* Ni(CO)₄ on CH₃-covered, Si-terminated NiSi₂(111) (CH₃ coverage 5.2 nm⁻²), 1.15 nm² surface supercell: rev-vdW-DF2 Ni-C bond length within the adsorbate 1.81 Å, C-O bond length within the adsorbate 1.15 Å